DFT results

Br<sub>3</sub>Cl<sub>3</sub>W<sub>2</sub> (P-62m, #189); r2SCAN+U+rVV10; inter-chain binding energy per unit length 117 meV/Å; E<sub>bind</sub> of chains excluding the dispersion term E<sub>disp</sub> 21 meV/Å
SnClF (Pnma); r2SCAN+rVV10; inter-chain binding energy per unit length 250 meV/Å
S<sub>3</sub>SnTi (Pnma, #62); r2SCAN+rVV10; inter-chain binding energy per unit length 437 meV/Å; E<sub>bind</sub> of chains excluding the dispersion term E<sub>disp</sub> 207 meV/Å
GeHfS<sub>3</sub> (P2<sub>1</sub>/m, #11); r2SCAN+rVV10; inter-chain binding energy per unit length 314 meV/Å